crystal & symmetry & functional & near-Fermi-level density of states (DOS, window half-width ≈ 0.4 eV) [states/eV per atom] \\
\hline
Au$_{3}$Li & Fmmm & DFT-PBE & 0.253 \\